Cl substituting for Al at the (112)[1-10] symmetric tilt grain boundary in θ-CuAl2, 1.21 solute atoms per nm²
functional: RPBE
remark: not checked against measurements; may include another fault beside the boundary; a lower structure may exist
segregation energy from the same sort of site in bulk CuAl2 (negative if bound) (most stable site): -0.83 eV